Computed values

Calculations on an isolated pair of neutral Sc and Cu atoms (lowest electronic state found) with scalar-relativistic r2SCAN yield a HOMO level at 1.8 Å separation of -3.41 eV, a HOMO level at 2 Å separation of -3.08 eV and a HOMO level at 2.2 Å separation of -3.17 eV. Calculations on the Mo–Xe pair (neutral atoms, isolated) (lowest electronic state found) with scalar-relativistic r2SCAN yield a HOMO level at 2.4 Å separation of -3.26 eV, a HOMO level at 2.6 Å separation of -3.51 eV, a HOMO level at 2.8 Å separation of -3.77 eV, a HOMO level at 3 Å separation of -4.01 eV, a HOMO level at 3.25 Å separation of -4.27 eV and a HOMO level at 3.5 Å separation of -4.48 eV. Calculations on the Fe–Ru pair (neutral atoms, isolated) (lowest electronic state found) with scalar-relativistic r2SCAN yield a HOMO level at 0.25 Å separation of -2.06 eV, a HOMO level at 0.3 Å separation of -4.41 eV, a HOMO level at 0.35 Å separation of -3.98 eV, a HOMO level at 0.4 Å separation of -3.80 eV, a HOMO level at 0.45 Å separation of -4.16 eV and a HOMO level at 0.5 Å separation of -4.18 eV. Calculations on the Ne–Tc pair (neutral atoms, isolated) (lowest electronic state found) with scalar-relativistic r2SCAN yield a HOMO level at 1.1 Å separation of -4.08 eV, a HOMO level at 1.2 Å separation of -4.05 eV, a HOMO level at 1.3 Å separation of -3.98 eV, a HOMO level at 1.4 Å separation of -3.90 eV, a HOMO level at 1.5 Å separation of -3.69 eV and a HOMO level at 1.6 Å separation of -3.49 eV. With scalar-relativistic r2SCAN, we obtain for the Be–Mn pair (neutral atoms, isolated) (lowest electronic state found) a HOMO level at 0.35 Å separation of -4.18 eV, a HOMO level at 0.4 Å separation of -3.40 eV, a HOMO level at 0.45 Å separation of -2.79 eV, a HOMO level at 0.5 Å separation of -2.38 eV, a HOMO level at 0.6 Å separation of -2.03 eV and a HOMO level at 0.7 Å separation of -2.01 eV. Calculations on the Cl–Pb pair (neutral atoms, isolated) (lowest electronic state found) with scalar-relativistic r2SCAN yield a HOMO level at 1.3 Å separation of -2.92 eV, a HOMO level at 1.4 Å separation of -2.97 eV, a HOMO level at 1.5 Å separation of -3.02 eV, a HOMO level at 1.6 Å separation of -3.09 eV, a HOMO level at 1.8 Å separation of -3.28 eV and a HOMO level at 2 Å separation of -3.54 eV. With scalar-relativistic r2SCAN, we obtain for the V–Cu pair (neutral atoms, isolated) (lowest electronic state found) a HOMO level at 1.8 Å separation of -3.77 eV and a HOMO level at 2 Å separation of -3.83 eV. With scalar-relativistic r2SCAN, we obtain for an isolated pair of neutral W and Bi atoms (lowest electronic state found) a HOMO level at 1.6 Å separation of -4.57 eV, a HOMO level at 1.8 Å separation of -4.73 eV, a HOMO level at 2 Å separation of -5.05 eV, a HOMO level at 2.2 Å separation of -4.98 eV and a HOMO level at 2.4 Å separation of -4.99 eV. Calculations on the Al–Kr pair (neutral atoms, isolated) (lowest electronic state found) with scalar-relativistic r2SCAN yield a HOMO level at 1.8 Å separation of -2.64 eV, a HOMO level at 2 Å separation of -2.74 eV, a HOMO level at 2.2 Å separation of -2.84 eV, a HOMO level at 2.4 Å separation of -2.92 eV, a HOMO level at 2.6 Å separation of -3.00 eV and a HOMO level at 2.8 Å separation of -3.08 eV. With scalar-relativistic r2SCAN, we obtain for the Ca–Ir pair (neutral atoms, isolated) (lowest electronic state found) a HOMO level at 0.3 Å separation of -4.56 eV, a HOMO level at 0.35 Å separation of -4.50 eV, a HOMO level at 0.4 Å separation of -4.21 eV, a HOMO level at 0.45 Å separation of -2.53 eV, a HOMO level at 0.5 Å separation of -2.02 eV and a HOMO level at 0.6 Å separation of -1.89 eV. With scalar-relativistic r2SCAN, we obtain for an isolated pair of neutral Ne and Zn atoms (lowest electronic state found) a HOMO level at 0.15 Å separation of -2.51 eV, a HOMO level at 0.2 Å separation of -2.92 eV, a HOMO level at 0.25 Å separation of -3.07 eV, a HOMO level at 0.3 Å separation of -4.92 eV, a HOMO level at 0.35 Å separation of -4.57 eV and a HOMO level at 0.4 Å separation of -4.18 eV. With scalar-relativistic r2SCAN, we obtain for the Zr–Rh pair (neutral atoms, isolated) (lowest electronic state found) a HOMO level at 0.3 Å separation of -4.17 eV, a HOMO level at 0.35 Å separation of -3.15 eV, a HOMO level at 0.4 Å separation of -3.01 eV, a HOMO level at 0.45 Å separation of -3.11 eV, a HOMO level at 0.5 Å separation of -3.79 eV and a HOMO level at 0.6 Å separation of -3.51 eV.